Computed values

Si: silicon with 1 B and 1 H added, and 3 Si removed, structure f21fdb / PBEsol / energy from the start -0.32 eV